First-principles data

Within G0W0@ωB97X-D3(BJ)//ωB97X-D3(BJ), gaseous InMe2(hfac) (name: (hexafluoroacetylacetonato)dimethylindium) (remark: not checked against measurements) is found to have an ionization energy of occupied level 8, counted from the highest, degenerate levels grouped of 14.9 eV, an ionization energy of occupied level 9, counted from the highest, degenerate levels grouped of 15.2 eV, an ionization energy of occupied level 10, counted from the highest, degenerate levels grouped of 15.5 eV, an ionization energy of occupied level 11, counted from the highest, degenerate levels grouped of 16.0 eV, an ionization energy of occupied level 12, counted from the highest, degenerate levels grouped of 16.0 eV and an ionization energy of occupied level 13, counted from the highest, degenerate levels grouped of 16.8 eV. gaseous InCl3(AsH3) (name: (arsine)trichloroindium) was studied in G0W0@ωB97X-D3(BJ)//ωB97X-D3(BJ) (remark: not checked against measurements), where its ionization energy of occupied level 8, counted from the highest, degenerate levels grouped equals 23.7 eV, its ionization energy of occupied level 9, counted from the highest, degenerate levels grouped equals 24.4 eV, its ionization energy of occupied level 10, counted from the highest, degenerate levels grouped equals 25.6 eV and its ionization energy of occupied level 11, counted from the highest, degenerate levels grouped equals 25.9 eV. Within G0W0@ωB97X-D3(BJ)//ωB97X-D3(BJ), gaseous In(NHMe) (name: (methylamido)indium) (remark: not checked against measurements) is found to have an ionization energy of occupied level 8, counted from the highest, degenerate levels grouped of 23.9 eV and an ionization energy of occupied level 9, counted from the highest, degenerate levels grouped of 26.1 eV. Within G0W0@ωB97X-D3(BJ)//ωB97X-D3(BJ), gaseous TeMe2 (name: dimethyltellurium) (remark: not checked against measurements) is found to have an ionization energy of occupied level 8, counted from the highest, degenerate levels grouped of 23.3 eV. Within G0W0@ωB97X-D3(BJ)//ωB97X-D3(BJ), gaseous SnH(CF3) (name: hydrido(trifluoromethyl)tin) (remark: not checked against measurements) is found to have an ionization energy of occupied level 8, counted from the highest, degenerate levels grouped of 19.3 eV, an ionization energy of occupied level 9, counted from the highest, degenerate levels grouped of 22.8 eV, an ionization energy of occupied level 10, counted from the highest, degenerate levels grouped of 37.4 eV and an ionization energy of occupied level 11, counted from the highest, degenerate levels grouped of 39.8 eV. gaseous AlMeI2 (name: diiodo(methyl)aluminium) was studied in G0W0@ωB97X-D3(BJ)//ωB97X-D3(BJ) (remark: not checked against measurements), where its ionization energy of occupied level 8, counted from the highest, degenerate levels grouped equals 14.5 eV, its ionization energy of occupied level 9, counted from the highest, degenerate levels grouped equals 21.0 eV, its ionization energy of occupied level 10, counted from the highest, degenerate levels grouped equals 21.8 eV and its ionization energy of occupied level 11, counted from the highest, degenerate levels grouped equals 22.0 eV. gaseous Me2S (name: dimethyl sulfide) was studied in G0W0@ωB97X-D3(BJ)//ωB97X-D3(BJ) (remark: not checked against measurements), where its ionization energy of occupied level 8, counted from the highest, degenerate levels grouped equals 23.0 eV and its ionization energy of occupied level 9, counted from the highest, degenerate levels grouped equals 25.1 eV. Within G0W0@ωB97X-D3(BJ)//ωB97X-D3(BJ), gaseous AlCl3(SMe2) (name: trichloro(dimethyl sulfide)aluminium) (remark: not checked against measurements) is found to have an ionization energy of occupied level 8, counted from the highest, degenerate levels grouped of 14.3 eV, an ionization energy of occupied level 9, counted from the highest, degenerate levels grouped of 15.0 eV, an ionization energy of occupied level 10, counted from the highest, degenerate levels grouped of 15.7 eV, an ionization energy of occupied level 11, counted from the highest, degenerate levels grouped of 16.1 eV, an ionization energy of occupied level 12, counted from the highest, degenerate levels grouped of 16.6 eV and an ionization energy of occupied level 13, counted from the highest, degenerate levels grouped of 16.9 eV.